crystal  space group  functional  maximum magnetic moment on an individual atom [Bohr magnetons]  saturation magnetization [T]  E(lowest non-FM order) − E(FM) [meV per magnetic atom]
Fe2NaCl8  C2/m  r²SCAN+U+rVV10  3.83  0.00  -4